DFT results

crystal  symmetry  theory  m$_{e}$* [m_0]
Na$_{3}$Tm$_{2}$BiTe$_{6}$  C2/m, monoclinic  r²SCAN+rVV10  0.84
Ba3Ir2H12  P-3m1  r2SCAN  1.20